r2SCAN+rVV10 gives one He atom on free-standing graphene with a divacancy whose 4 rim atoms each carry one H a ΔE_ZPE from the free gas to the transition state for permeation of 0.093 eV.

ωB97M-V//r2SCAN+rVV10 predicts that the reaction La* + 3 Cl* + SMe2(g) → La vacancy + LaCl3(SMe2)(g) at a top La atom (originally bonded to 8 Cl) on LaCl3(10-10) (surface unit cell of 1.96 nm²) (remark: not checked against measurements) has an energy of the overall reaction per atom removed of 4.34 eV.

RPBE predicts that Ru at the coincidence interface of Ir(111) with bcc Ta(110) (one solute atom per 0.77 nm², matched at 6:5 surface cells, rotated by 19.5°, Ta strained by 0.8% and -1.3%) (remark: the same calculation in r2SCAN missed its lab check; an idealized interface, with no sites tried inside the Ta; the conductor would break within itself first) has a Δ(2γ_int) per solute atom in the Rice-Wang model, solute on the Ir fracture surface (negative = embrittling) of -0.12 eV.

rev-vdW-DF2 gives an ordered monolayer of the amine C6H7N (R-NH2 → RNH2*, R = phenyl) on bare Ti(0001) surface (3.37 molecules/nm², 1 per cell) (remark: this kind of calculation missed its lab check; r2SCAN+rVV10's magnetism here may be an artefact; a ring has leant over, and binds through its carbons; without spin, though the layer may be magnetic) a ML thickness (top atom of uncoated substrate to top atom of film, leaving out H) of 3.2 Å.

PBEsol on r2SCAN geometries predicts that Si on Zr's site (2.1 Å into the orthorhombic Hf0.5Zr0.5O2 from the electrode's outer plane that the polarization points towards; nearest its centre are Si at 0.0 Å, O at 1.8 Å and Ti at 2.6 Å) in a stack of o-Hf0.5Zr0.5O2 layer with a TiN(111) electrode on each side (remark: atoms' shifts narrowly missed their lab check; one small model of the interface; includes a wider rearrangement of the stack; atoms move off their sites; the stack's own moments are left out) has an O 1s ΔBE due to the defect (initial state, single atom, r = 1.8 Å from the defect centre) of 0.27 eV, an initial-state contribution to the defect-induced Ti 2p binding-energy shift ΔE_B of an individual atom 2.6 Å from the defect center (algebraically lower of 2 distinct shifts at that distance) of -0.45 eV, a defect-induced initial-state Ti 2p binding-energy shift for one atom 2.6 Å from the defect center (higher-valued of 2 site types at that distance) of -0.15 eV, a Zr 3d ΔBE due to the defect (initial state, single atom, r = 2.7 Å from the defect centre) of -0.27 eV, a Zr 3d ΔBE due to the defect (initial state, single atom, r = 2.8 Å from the defect centre) of 0.19 eV and an O 1s ΔBE due to the defect (initial state, single atom, r = 2.9 Å from the defect centre) of 0.02 eV.

r²SCAN gives interstitial chlorine diffusion in Nb2N (P-31m) (kick-out configuration with Cl in place of N at the energy minimum, taken at the highest saddle for 3D migration, with 5 Nb and 3 N around Cl) a nearest Cl–Nb separation of 2.30 Å, a nearest Cl–N separation of 2.41 Å, a distance from Cl to the nearest ideal Nb lattice site of 1.72 Å and a jump length λ of the chlorine atom of 3.55 Å.

HSE06 ΔSCF on r2SCAN geometries gives Zr on Al's site next to interstitial N in wurtzite AlN (P63mc) (charge -2, atom: Al with 5 N at 1.94 to 2.01 Å, 1.9 Å from the defect) (remark: such values missed their lab check, which had only other elements) an Al 2p core-level binding energy shift from the defect-free crystal of -1.28 eV.

LAK + Landauer transport gives the Σ3 (111) symmetric tilt grain boundary about the [1-10] axis in CsCl-type RuAl, with W substituting for Al (6.49 solutes per nm² of boundary) (remark: the same calculation in r2SCAN missed its lab check on pure metals' clean boundaries; the solute hardly binds there; the solute's site lies off the boundary plane; may not be converged) a RA_doped − RA_clean of 1.55 fΩ m², a RA of 3.07 fΩ m², a mean electron reflectivity of 81.0 % and an area-normalized Landauer conductance of 0.2635 ×10¹⁵ S/m².